DFT results

YIn5O9 in Cm | r2SCAN (remark: doubtful: the cell and its end members may not have kept one structure) | energy of mixing ΔE_mix (reference states: Y2O3 and In2O3, both in space group C2/m) 0.287 meV per atom
Y4In2O9 in Cm | HSE06 (remark: doubtful: it includes the strain energy of another functional's geometry) | energy of mixing ΔE_mix (reference states: Y2O3 and In2O3, both in space group C2/m) 33.27 meV per atom